## Nb4RuAlC2 (P-6m2)
DFT (LDA) results
density of states within about 0.2 eV of the Fermi energy: 0.479 states/eV per atom

## cesium silver cadmium oxide CsAgCdO$_2$ (C2/m)
DFT-r2SCAN results
directional harmonic mean hole mass ⟨1/m$_h$*⟩⁻¹: 1.532 mₑ

## Ac3LuO4Se2 (Cm)
DFT-r2SCAN results
volume: 21.5 Å^3/atom

## ordered SrNiRuSi$_{1.5}$Ge$_{0.5}$ (C2)
HSE12s+SOC results
density of states within about 0.2 eV of the Fermi energy: 0.241 states/eV per atom

## scandium bismuth sulfide ScBiS$_3$ (R3c), -1.6% uniaxial strain along [1-100]
PET-OMAD-S (machine-learned potential) results
strain energy: 1.167 meV/atom
uniaxial stress σ (positive in tension): -0.974 GPa

## Sr$_8$CoIrAu$_2$ intermetallic (I4/mmm)
BLYP results
heat of formation: -0.36 eV atom⁻¹

## cesium sodium scandium hydride Cs$_2$NaScH$_6$ (Fm$\bar{3}$m)
r2SCAN+D3(BJ) results
minimum optical phonon frequency ω$_{min}$ at the Γ point (imaginary modes negative): 72.55 cm⁻¹
average electronic part of the relative permittivity: 3.316
zero-frequency electronic refractive index (directional average): 1.821
n$_e$ − n$_o$: 0.000

## BiS$_2$Te (C2)
DFT (LDA) results
remark: doubtful: the gap is so narrow that the bands may be inverted
directional harmonic mean hole mass ⟨1/m$_h$*⟩⁻¹: 0.483 mₑ

## MgZr2Pd3 (P4/mmm)
DFT-HSE06 results
density of states within about 0.2 eV of the Fermi energy: 0.591 states/eV per atom

## hafnium tin hydride Hf$_3$SnH (Pm$\bar{3}$m)
DFT-r2SCAN results
calculated E$_{gap}$: 0.00 eV

## C$_3$OTi$_4$ (Cmmm)
DFT-PBEsol results
density of states within about 0.2 eV of the Fermi energy: 0.315 states/eV per atom

## LiSeTeY (R3m)
DFT-r2SCAN results
ε$_s$: 19.6

## F$_3$Na$_3$O$_3$Te (R3), at 6 GPa
RS-DDH results
calculated E$_{gap}$: 7.16 eV

## Zn$_2$Ni$_3$In intermetallic (R$\bar{3}$m)
DFT-PBEsol results
heat of formation: 0.05 eV atom⁻¹

## W4S5Se3 (P3m1)
HISS results
calculated lowest direct band-gap energy E$_{dir}$: 0.867 eV

## SrCu (R-3m)
WC results
density of states within about 0.2 eV of the Fermi energy: 0.566 states/eV per atom
Fermi velocity averaged over the Fermi surface: 4.910 10⁵ m/s

## magnesium ruthenium cobalt silicide MgRuCoSi (F$\bar{4}$3m)
DFT-r2SCAN results
ρ(300 K): 4.4 micro-ohm cm

## Hf$_4$AuZn intermetallic (Cmmm)
MACE-MPA-0 (machine-learned potential) results
Voigt–Reuss–Hill shear modulus: 49.41 GPa
E$_{Hill}$: 130.7 GPa
Poisson's ratio from the Hill-averaged bulk and shear moduli: 0.322
speed of sound (longitudinal, polycrystalline): 3.736 km/s
polycrystalline transverse sound velocity: 1.912 km/s
Θ$_D$ (elastic): 235.0 K

## ordered Cd$_{0.6}$Zn$_{0.4}$Se$_{0.6}$Te$_{0.4}$ (Cm)
DFT-PBEsol results
volume: 27.9 Å^3/atom

## tin lead sulfide Sn$_3$PbS$_8$ (P422)
DFT-HSE06 results
remark: doubtful: it includes the strain energy of another functional's geometry
heat of formation: -0.19 eV atom⁻¹

## 1T-MnSe2 (P-3m1)
r2SCAN+rVV10+SOC results
calculated E$_{gap}$: 0.00 eV

## CN$_2$Nb$_2$V (I4/mmm)
HISS results
calculated E$_{gap}$: 0.00 eV

## VRuPtAu intermetallic (Pmmm), -1.5% biaxial strain in the (100) plane
r2SCAN+D3(BJ)-ATM results
remark: doubtful
volume: 14.6 Å^3/atom

## GaAlNP (Pmc21)
PBEsol+D3(BJ) results
remark: doubtful: the gap is so narrow that the bands may be crossed or inverted
calculated E$_{gap}$: 0.14 eV

## barium bismuth oxide BaBi$_2$O$_4$ (C2/m), +2.4% biaxial strain in the (100) plane
DFT (LDA) results
volume: 18.3 Å^3/atom

## tantalum selenide Ta$_2$Se$_5$ (Cmmm)
HISS results
density of states within about 0.2 eV of the Fermi energy: 0.316 states/eV per atom

## SrNi2Si2N (I4/mmm)
DFT-HSE06 results
heat of formation: -0.75 eV atom⁻¹

## Cl$_2$SSr$_2$ (P$\bar{3}$m1)
vdW-DF3-opt2 results
calculated lowest direct band-gap energy E$_{dir}$: 3.931 eV

## B$_2$GaP$_3$ (P3m1)
PET-MAD-S 1.6 (machine-learned potential) results
minimum optical phonon frequency ω$_{min}$ at the Γ point (imaginary modes negative): 112.8 cm⁻¹

## ordered GaP$_{0.6}$Sb$_{0.4}$ (R3m), +3% biaxial strain in the (11-20) plane
DFT-PBEsol results
volume: 24.3 Å^3/atom

## rubidium vanadium fluoride Rb$_2$VF$_4$ (I4/mmm), -1% biaxial strain in the (001) plane
DFT-HSE06 results
maximum phonon frequency at Γ (simulation cell): 515.0 cm⁻¹
highest spin magnetic moment among all atomic sites: 2.429 Bohr magnetons
strain energy: 1.254 meV/atom
mean in-plane stress (negative in compression): -1.173 GPa

## SrZn2O3 (Immm), -4.5% biaxial strain in the (001) plane, other dimensions held
DFT-HSE06 results
calculated E$_{gap}$: 3.11 eV